## Pb$_2$CdSeTe$_2$ (#156)
GGA-PBEsol results
lowest optical phonon at the zone centre (negative if imaginary): 49.53 cm⁻¹